Computed values

Compound  System  Functional  Remark  Result
α-cristobalite SiO2(101) surface with 4.9 single silanol groups per nm²  C atom (in C6H18HfN3; bonded to 3 H and C; one of 2 alike) of the adsorbed product of the step O-Hf(NEtMe)3* + NH3 → O-Hf(NH2)(NEtMe)2* + HNEtMe (earlier: Hf(NEtMe)4 binds at O-H and loses NEtMe as HNEtMe), coverage 0.61 per nm²  HSE06 ΔSCF on r²SCAN+rVV10 geometries  not checked against measurements; the product may have lower forms  C 1s core-level shift vs. C bound to 3 H and another C in gas-phase TEMAH -0.34 eV
uncovered (0001) face of ruthenium  C atom (in C13H17HfO; bonded to H, 2 C and Hf; one of 6 alike) of reacted Hf(MeCp)2Me(OMe) (split into C13H17HfO (on Ru) and CH3 (on Ru)), coverage 0.63 per nm²  r²SCAN ΔSCF on r²SCAN+rVV10 geometries  not checked against measurements; other products may be lower; a charge-transfer final state, so the main line may lie higher  core-level C 1s binding-energy shift (relative to C bonded to H, 2 C and Hf in gaseous Hf(MeCp)2Me(OMe), 1.41, 1.42 and 2.49 Å from its heavy neighbours, after adding the adsorbate-free surface's work function) -0.22 eV; final-state (screening) part of the C 1s shift (relative to C bonded to H, 2 C and Hf in gaseous Hf(MeCp)2Me(OMe), 1.41, 1.42 and 2.49 Å from its heavy neighbours, after adding the adsorbate-free surface's work function) -1.92 eV
amorphous HfO2 surface at a coverage of 6.7 OH per nm²  C atom (in C5HF6O2; bonded to H and 2 C) of reacted hexafluoroacetylacetone (enol) (split into C5HF6O2 (on Hf) and H (on O)), coverage 0.84 per nm²  PBEsol ΔSCF on r²SCAN+rVV10 geometries  not checked against measurements; one small patch, and a learned potential made the glass; other products may be lower  C 1s core-level shift relative to C bonded to H and 2 C in gas-phase Hhfac -2.48 eV
(0001)-oriented α-Al2O3 with its surface hydroxylated to 15.3 bridging OH per nm²  C atom (in C4H12NSi; bonded to 3 H and C; one of 3 alike) of the adsorbed product of the step O-H* + SiH2(NHtBu)2 → O-SiH2(NHtBu)* + tBuNH2, coverage 0.73 per nm²  PBEsol ΔSCF on r²SCAN+rVV10 geometries  not checked against measurements; the product may have lower forms  core-level C 1s binding-energy shift (relative to C bonded to 3 H and C in gaseous SiH2(NHtBu)2) -0.71 eV
bare (0001) β-Si3N4  C atom (bonded to H and 2 C, and to N of the surface) of intact adsorbed pyridine, coverage 0.67 per nm²  HSE06 ΔSCF on r²SCAN+rVV10 geometries  not checked against measurements; the surface is metastable, as it has a lower form  core-level C 1s binding-energy shift (relative to C bonded to H and 2 C in gaseous pyridine, 1.39 and 1.39 Å from its heavy neighbours) 0.55 eV
uncovered (110) face of molybdenum  C atom (in CH3; bonded to 3 H, and to 3 Mo of the surface) of the adsorbed product of the step NMe2* → NMe* + CH3* (earlier: NMe2 is adsorbed alone), coverage 0.89 per nm²  RPBE ΔSCF on r²SCAN+rVV10 geometries  not checked against measurements; the product may have lower forms  core-level C 1s binding-energy shift (relative to C bonded to 3 H and N in gaseous HNMe2, after adding the adsorbate-free surface's work function) -2.60 eV
adsorbate-free (111) surface of CoSi2 with Si/Co/Si as its top three atomic layers  C atom (bonded to 3 C and N) of intact adsorbed tBuNH2, coverage 0.91 per nm²  PBEsol ΔSCF on r²SCAN+rVV10 geometries  not checked against measurements  core-level C 1s binding-energy shift (relative to C bonded to N and 3 C in gaseous tBuNH2, after adding the adsorbate-free surface's work function) 0.25 eV
uncovered (111) face of iridium  C atom (bonded to H, 2 C and Ru; one of 6 alike) of intact adsorbed RuCp2, coverage 0.98 per nm²  PBEsol ΔSCF on r²SCAN+rVV10 geometries  not checked against measurements; partly dissociated, with a bond stretched by over 18%; at best metastable, as a reacted form is lower  vacuum-referenced C 1s binding-energy shift (work function of the adsorbate-free surface added) vs. C bonded to H, 2 C and Ru in gas-phase bis(cyclopentadienyl)ruthenium -0.15 eV
bare a-InGaZnO4 surface  C atom (in C4H10In; bonded to 2 H, C and In; one of 2 alike) of reacted InEt3 (split into C4H10In (on O) and C2H5 (on In)), coverage 0.86 per nm²  PBEsol ΔSCF on r²SCAN+rVV10 geometries  not checked against measurements; one small patch, and a learned potential made the glass; other products may be lower  core-level C 1s binding-energy shift (relative to C bonded to 2 H, C and In in gaseous InEt3) 0.30 eV
Si(100)(2×1) with 0.5 ML OH and 0.5 ML H paired on each dimer, with OH confined to one side of the row  C atom (bonded to 3 H and N; one of 10 alike) of intact adsorbed Ta(NMe2)5, coverage 0.85 per nm²  r²SCAN ΔSCF on r²SCAN+rVV10 geometries  not checked against measurements  core-level C 1s binding-energy shift (relative to C bonded to 3 H and N in gaseous Ta(NMe2)5) -0.88 eV; initial-state part of the C 1s shift (relative to C bonded to 3 H and N in gaseous Ta(NMe2)5) 0.13 eV; final-state (screening) part of the C 1s shift (relative to C bonded to 3 H and N in gaseous Ta(NMe2)5) -1.01 eV